{"formula": "monoclinic Pu2AcRb3Te6", "sg": "C2/m", "xc": "r2SCAN+rVV10", "m* of holes at 6° from the a-axis [m₀]": 0.24, "hole eff. mass (b direction) [m₀]": 0.80, "hole effective mass at 6 degrees from the direction perpendicular to the ab plane [m₀]": 2.6}
{"formula": "rhombohedral ZrTm3Li3S8", "sg": "R-3m", "xc": "r2SCAN meta-GGA", "remark": "4f levels left out", "E_hull [meV atom⁻¹]": 1, "calculated density [g/cm^3]": 4.67}
{"formula": "BaCeV2O8", "sg": "P-3m1", "xc": "HSE06 hybrid DFT", "calculated minimum direct band gap [eV]": 3.68, "bandgap calculated with spin–orbit coupling (SOC) [eV]": 3.60}
{"formula": "monoclinic PtPd2Y3", "sg": "P21/m", "xc": "r2SCAN meta-GGA", "density of states at the Fermi level [per eV per atom]": 0.60}
{"formula": "monoclinic SnK3Sb3", "sg": "Cm", "xc": "r2SCAN+rVV10", "formation energy [eV/atom]": -0.49}
{"formula": "trigonal SnNpNaBr6", "sg": "P-31c", "xc": "r2SCAN+U", "magnitude of the Np spin magnetic moment with spin-orbit coupling [μB]": 3.64, "net μ_spin (SOC) [μB per formula unit]": 3.88}
{"formula": "SrCuGe2", "sg": "Cmcm", "xc": "r2SCAN meta-GGA", "real dielectric function ε1(633 nm)": 0.65, "ε2 at 633 nm": 11}
{"formula": "monoclinic GaBa2SbO", "sg": "P21/m", "xc": "r2SCAN+rVV10", "stiffness matrix element C11 [GPa]": 61.8, "stiffness matrix element C12 [GPa]": 18.1, "stiffness matrix element C13 [GPa]": 22.2, "stiffness matrix element C22 [GPa]": 72.9, "stiffness matrix element C23 [GPa]": 35.9, "stiffness matrix element C33 [GPa]": 65.3}
{"formula": "tetragonal Cd2OSe", "sg": "I-42d", "xc": "r2SCAN shifted to the HSE06 gap", "RI (long-wavelength limit)": 2.56, "high-frequency dielectric constant": 6.54, "refractive index at 589 nm": 2.51, "Δn(λ → ∞)": 0.081, "optical birefringence at 589 nm": 0.174, "optical absorption edge at 1 μm⁻¹ (direct transitions only) [eV]": 0.88}
{"formula": "triclinic SnPdNa2F8", "sg": "P-1", "xc": "r2SCAN meta-GGA", "effective mass of holes at 5° to the c-axis [m₀]": 8.6, "m* of holes at 11° from the a-axis [m₀]": 20, "hole effective mass at 9° from the normal to the ac plane [m₀]": 26}
{"formula": "cubic SnRuCoTa", "sg": "F-43m", "xc": "r2SCAN meta-GGA", "mean Bader basin volume V_Bader of Ta [Å3]": 14.1, "mean Bader basin volume V_Bader of Co [Å3]": 12.7, "mean Bader basin volume V_Bader of Ru [Å3]": 18.4, "mean Bader basin volume V_Bader of Sn [Å3]": 16.6}
{"formula": "monoclinic CsSb2", "sg": "C2/m", "xc": "r2SCAN+rVV10 shifted to the HSE06 gap", "calculated onset–gap separation (E_onset − E_gap) [eV]": 0.39, "optical absorption edge at 10 μm⁻¹ (direct transitions only) [eV]": 0.87, "α_direct at λ = 589 nm [per μm]": 35, "ideal solar cell efficiency for a 0.5 μm thick absorber with direct absorption only [%]": 5.2}